Calculated properties

According to DFT-r2SCAN, the point defect $\mathrm{Ru_{Ga}}$ in chalcopyrite AgGaSe$_{2}$ (1 in 10) has a length of lattice vector a of 6.010 Å, a c lattice constant of 10.99 Å, a mean distance between the dopant and its 4 nearest neighbours of 2.389 Å and a relative change in mean atomic volume of -0.273 %.
According to DFT-r2SCAN, tetragonal ordered Ca$_{4}$Sb$_{2.5}$P$_{0.5}$ (I$\bar{4}$, no. 82) has a length of lattice vector a of 9.329 Å and a c lattice constant of 9.447 Å.
At the DFT-HSE06 level, the point defect $\mathrm{P_{N}}$ (site 1 of 4) in monoclinic Ba$_{2}$N$_{3}$Ta (C2/c, no. 15) (1 in 12) shows a length of lattice vector a of 6.488 Å, a cell parameter along the b axis of 11.73 Å, a c lattice constant of 13.54 Å, a mean distance between the dopant and its 2 nearest neighbours of 2.392 Å and a relative change in mean atomic volume of 6.114 %.
At the DFT-r2SCAN level, a Bi dopant on an Al site in D03 Cu3Al (25% Bi) shows a length of lattice vector a of 5.926 Å, a mean distance between the dopant and its 8 nearest neighbours of 2.706 Å and a relative change in mean atomic volume of 7.628 %.
As measured, TiB (Pnma) has a density of 4.565 g/cm³ (X-ray density). At the DFT-r2SCAN level, TiB (Cmcm) shows a length of lattice vector a of 3.278 Å, a cell parameter along the b axis of 8.472 Å, a c lattice constant of 3.048 Å, a density ρ of 4.604 g/cc, a mean NN distance of 2.085 Å and a shortest interatomic contact of 1.817 Å.
At the DFT-r2SCAN level, monoclinic NbTa$_{3}$V (C2/m, no. 12) shows a length of lattice vector a of 13.43 Å, a cell parameter along the b axis of 4.570 Å, a c lattice constant of 5.640 Å, a density ρ of 13.31 g/cc, a mean NN distance of 2.739 Å and a conventional-cell β of 98.22 degrees.
According to DFT-r2SCAN, the point defect $\mathrm{Mg_{Co}}$ in Heusler AlCo$_{2}$Nb (Fm$\bar{3}$m, no. 225) (6.25% Mg) has a length of lattice vector a of 5.963 Å, a mean distance between the dopant and its 8 nearest neighbours of 2.655 Å and a relative change in mean atomic volume of 1.661 %.
According to DFT-HSE06, monoclinic O$_{3}$RuTi (P2$_{1}$/m, no. 11) has a length of lattice vector a of 5.429 Å, a cell parameter along the b axis of 3.100 Å, a c lattice constant of 7.134 Å, a density ρ of 5.691 g/cc, a mean NN distance of 1.993 Å and a conventional-cell β of 106.8 degrees.
At the DFT-r2SCAN level, tetragonal Au$_{3}$InSb$_{2}$ (I4/mmm, no. 139) shows a length of lattice vector a of 3.982 Å, a c lattice constant of 17.50 Å, a density ρ of 11.36 g/cc, a mean NN distance of 2.782 Å and a shortest interatomic contact of 2.740 Å.
According to DFT-r2SCAN, Ta2Mo (P4/nmm) has a length of lattice vector a of 3.226 Å, a c lattice constant of 9.916 Å, a density ρ of 14.73 g/cc, a mean NN distance of 2.799 Å and a shortest interatomic contact of 2.745 Å.
At the DFT-r2SCAN level, tetragonal CSi$_{2}$ (I$\bar{4}$m2, no. 119) shows a length of lattice vector a of 3.301 Å, a c lattice constant of 14.36 Å, a density ρ of 2.893 g/cc, a mean NN distance of 1.996 Å and a shortest interatomic contact of 1.940 Å.
At the r²SCAN+D3(BJ) level, the point defect $\mathrm{As_{Se}}$ (next to 1 Bi and 5 Sb) in triclinic Bi$_{2}$Sb$_{4}$Se$_{3}$Te$_{6}$ (P1, no. 1) (1 in 6) shows a length of lattice vector a of 4.203 Å, a cell parameter along the b axis of 10.44 Å, a c lattice constant of 11.17 Å, a mean distance between the dopant and its 6 nearest neighbours of 2.948 Å and a relative change in mean atomic volume of -1.470 %.
According to rVV10, the point defect $\mathrm{Sb_{Sn}}$ (next to 3 Br and 3 I) in trigonal Br$_{2}$I$_{4}$Sn$_{3}$ (P$\bar{3}$m1, no. 164) (1 in 12) has a length of lattice vector a of 4.519 Å, a c lattice constant of 20.00 Å, a mean distance between the dopant and its 6 nearest neighbours of 3.077 Å and a relative change in mean atomic volume of 0.323 %.
According to DFT-r2SCAN, ScMo5 (Cmmm) has a length of lattice vector a of 4.460 Å, a cell parameter along the b axis of 9.673 Å, a c lattice constant of 4.507 Å, a density ρ of 8.962 g/cc, a mean NN distance of 2.711 Å and a shortest interatomic contact of 2.650 Å.
According to DFT-r2SCAN, Mo4GaSe8 (I-4m2) (remark: doubtful: the cell's symmetry or starting geometry may have kept it from a lower structure) has a length of lattice vector a of 7.244 Å and a c lattice constant of 10.25 Å.
According to DFT-r2SCAN, the point defect $\mathrm{Nb_{Hf}}$ (8-fold site) in hexagonal Ge$_{3}$Hf$_{5}$ (P6$_{3}$/mcm, no. 193) (1 in 20) has a length of lattice vector a of 7.946 Å, a c lattice constant of 5.518 Å, a mean distance between the dopant and its 8 nearest neighbours of 2.781 Å and a relative change in mean atomic volume of -0.560 %.